β-Ca2SiO4 (space group P21/c) was studied in diffusion Monte Carlo on cohesion (with LDA's fixed nodes), where its E_coh (DMC) equals 6.11 eV per atom. Within r²SCAN, cubic Lu3Os4Si13 (space group Pm-3n) is found to have a bulk modulus B of 154 GPa. Within derived from diffusion Monte Carlo on cohesion (with LDA's fixed nodes) and from the RPA on formation and cohesion (on r2SCAN's orbitals), Mg5SeS4 (space group I4/mmm) is found to have a RPA underestimate of E_coh of 0.13 eV per atom. monoclinic AgBiBr4 (space group P2/m) was studied in AFQMC on cohesion (against r2SCAN+rVV10), where its AFQMC correction to the cohesive energy equals -0.06 eV per atom. tetragonal BPSi2 (space group I-42d) was studied in r²SCAN, where its bulk modulus B equals 126 GPa. monoclinic S4Sn3 (001) (space group C2/m) was studied in r2SCAN+rVV10, where its surface energy equals 0.22 J m⁻². Cu2SiSeS2 (space group Imm2) was studied in r²SCAN, where its enthalpy of formation equals -0.49 eV per atom. Within G0W0 from HSE06, calcite-type BO3V (space group R-3c) is found to have a minimum direct quasiparticle gap within a single spin channel (G_0W_0, HSE06 starting point) of 3.66 eV, an exchange splitting of the conduction band minimum from G0W0 on top of HSE06 of 1.25 eV, a G₀W₀(HSE06) fundamental gap of 3.59 eV and an energy separation between spin-up and spin-down valence band maxima from one-shot GW on HSE06 of 2.12 eV. trigonal Ag2BaS2 (space group P-3m1) was studied in HSE, where its computed minimum vertical gap between the valence and conduction bands equals 2.00 eV and its computed Eg^SOC equals 1.98 eV. monoclinic AlCsS2 (space group C2/c) was studied in r²SCAN, where its shear modulus equals 9 GPa and its E equals 22 GPa. Within r2SCAN+rVV10, tetragonal AlInMgS4 (space group I-4) is found to have a net magnetization of 0.00 μB per atom. orthorhombic AsGeIn (space group Imm2) was studied in r2SCAN+rVV10, where its volume equals 26.3 A^3/atom.